{"compound": "Ag2BiNi2(AsO4)3", "space_group": "I41/acd", "method": "r2SCAN+U", "formation energy [eV per atom]": -1.3}
{"compound": "Fe2CoNi", "space_group": "Fm-3m", "method": "r²SCAN", "formation energy [eV per atom]": -0.1}
{"compound": "GeSbTe", "space_group": "P3m1", "method": "r2SCAN+rVV10", "formation energy [eV per atom]": 0.0}
{"compound": "CsIn3S5", "space_group": "P21/c", "method": "r2SCAN+rVV10", "formation energy [eV per atom]": -0.9}